Simulation summary

Crystal, Symmetry, System, Theory, Remark, net magnetization [μB per atom]
EuLiSF, "P4/nmm, #129", -, PBEsol+U, -, 1.75
Zr3Ir6FeCo2, "C2/m, #12", -, DFT-HSE06, not the ground state; doubtful: the cell isn't fully relaxed, 0.76
VCo3Al2, "P4/mmm, #123", -2.4% [001] uniaxial strain, TASK, -, 0.37
WCu5, "R32, #155", -, DFT (LDA), -, 0.00
PtNi2Ga, "P4/mmm, #123", -, WC, -, 0.16
Ba3CaFe2S9, "P3m1, #156", -, rMS-RPBEl, not the ground state, 0.00
GdYIr3Ga, "R3m, #160", external pressure of 8 GPa, r2SCAN+SOC, -, 1.18
Mg2Co3Ga, "R-3m, #166", "+2% (0001) biaxial strain, out-of-plane dimension fixed", PBEsol+SOC, -, 0.63
NiRhF6, "R-3, #148", "+2.4% (0001) biaxial strain, out-of-plane dimension fixed", DFT-r2SCAN, -, 0.38
Ni2CuAg5, "P2/m, #10", -, DFT-r2SCAN, -, 0.12
Fe4Pt5, I4/mmm, -, rVV10, -, 1.39
OsHCl6, C2/m, at 2 GPa, rVV10, -, 0.00
Y2TiNbGe2, "P-4m2, #115", fixed Sc2TiNbGe2 cell, BEEF-vdW, -, 0.00
NaMoTl2F6, "Fm-3m, #225", "(111) biaxial strain, ε = -1%", DFT (LDA), -, 0.30
MoCu2Ni, P4/mmm, on the lattice of MoRu2Ni, r2SCAN+rVV10, -, 0.81
Mn4Pd4Ge, I4/mmm, -, PBEsol+SOC, not the ground state, 1.80
V2Se5, P21/m, -, r2SCAN+D3(BJ), -, 0.19
CoNi2Ge3, "P4/mmm, #123", -, LAK, -, 0.18
MgMn4Se2Te3, "I-4m2, #119", -, DFT-HSE06, -, 2.00
NiSnF6, "R-3, #148", -2% [0001] uniaxial strain, DFT-PBEsol, -, 0.25
Pd2Co3, "I4/mmm, #139", -, BEEF-vdW, -, 1.17
tetragonal manganese mononitride, -, "uniaxial ε_[110] = +3%, ε_⊥ = 0", r2SCAN+rVV10, -, 0.00
CsNaCrCl6, P312, -, MVS, -, 0.22
MnGa, P213, -, HISS, -, 2.08
Co5Pd, P-3m1, at 5 GPa, WC, -, 1.43
HfFeS2, P-31m, -, AM05+SOC, not the ground state, 0.60
CoMn, "Pm-3m, #221", -, DFT-PBEsol, -, 2.00
K2TiH5, "P4/mmm, #123", -, HISS, -, 0.00
Ni9Ga2Ge, "P-3m1, #164", -, DFT-r2SCAN, -, 0.19
Mn6Se4TeS, "Cm, #8", -, vdW-DF2, -, 2.41
NiPt3, "Pm-3m, #221", fixed TaPt3 cell, r2SCAN-L, -, 0.43
CoSnCl4F2, "P-1, #2", -, HSEsol, -, 0.38